Within LAK ΔSCF on r2SCAN geometries, an In atom (with a share of the trapped electrons; neighbours O at 2.19, 2.25, 2.25, 2.31 and 2.32 Å; nearest metal In at 2.85 Å; 3.73 Å from the defect) at an O vacancy holding one H (charge -1; as H on metal; the missing O was bonded to 1 In and 2 Ga; nearest metals Ga at 1.9 Å, Ga at 2.0 Å, In at 2.3 Å, In at 3.0 Å and Zn at 3.5 Å) in amorphous In-Ga-Zn-O (In:Ga:Zn = 2:1:1) (remark: not checked against measurements; a learned potential made the glass; it may ionize in a larger cell; metals trap two of the electrons, and in HSE06 such forms are almost never as stable as charge +1; without the cell's charged background, about 0.2 eV higher per unit of positive charge) is found to have an In 3d XPS binding energy shift vs. the mean over In atoms in the defect-free film of -0.45 eV. the reaction MoF5(g) + 17/8 Si2H6(g) → MoSi2(s) + 1/4 SiF4(g) + 2 SiF2(g) + 51/8 H2(g) was studied in CCSD(T) with measured sublimation enthalpies and rev-vdW-DF2's formation energy of the solid, where its ΔrH(298 K) equals -6.97 eV. Cd on In's site in wurtzite InN (P63mc) was studied in DFT-HSE06 (remark: an unsure finite-size correction; not converged with the cell's size; this method missed its lab check), where its acceptor ionization energy (0/-) equals 0.38 eV and its E_CBM - E(0/-) equals 0.29 eV. the reaction Hf(cyclo[CCHCHCHCH])(CH3)2(Cp)* → Hf(CH3)2(Cp)* + cyclo[CCHCHCHCH]* on Si-terminated HfSi(210) (axes b < c < a) was studied in RPBE//rev-vdW-DF2 (remark: an adsorbate's ring lies on the surface, and has nearly left its metal), where its transition-state energy relative to the adsorbed reactant equals 0.60 eV. the gas-phase protolysis Si(CH3)(N(CH3)2)(NH2)2 + NH3 → Si(N(CH3)2)(NH2)3 + CH4 was studied in transition-state theory with Eckart tunneling on PW6B95-D3(BJ)//ωB97X-D3(BJ) (remark: the same calculation in ωB97M-V missed its lab check on rates), where its log10 k_HPL at 100 °C (k in cm³/molecule/s) equals -39.8, its log10 k_HPL at 200 °C (k in cm³/molecule/s) equals -34.4, its log10 k_HPL at 300 °C (k in cm³/molecule/s) equals -30.9 and its log10 k_HPL at 400 °C (k in cm³/molecule/s) equals -28.3. Migration of the Li interstitial in Ni₃Si (Pm3̄m) was studied in DFT-r2SCAN (remark: not checked against measurements), where its activation energy for migration within the (001) plane equals 0.31 eV, its barrier to long-range 3D migration equals 0.59 eV and its highest saddle-point energy along the Li diffusion path relative to bulk Li equals 4.02 eV. Within r2SCAN with HSE06 band edges, Ag on the Ti site in rhombohedral BaTiO₃ (remark: less sure for a partly filled d or f shell; the host's gap is unsure) is found to have an E(-/2-) - E_VBM of 1.67 eV, an E_CBM - E(-/2-) of 2.29 eV, an E(2-/3-) - E_VBM of 2.17 eV and an E_CBM - E(2-/3-) of 1.79 eV. Within rev-vdW-DF2//r2SCAN+rVV10, TaCl₅ on 4H-polytype SiC(0001) whose top Si atoms each carry one H (molecular adsorption, coverage 1.02 nm⁻²) (remark: not checked against measurements) is found to have an adsorbate binding energy Eb (more negative = stronger binding) of -0.32 eV.